| Formula | Case | Functional | Density of states within about 0.4 eV of the Fermi energy [states/eV per atom] |
|---|---|---|---|
| CsCl-type VRu | silver atom occupying a vanadium lattice site (Ag_V), 1 in 16 | HSE06 | 0.746 |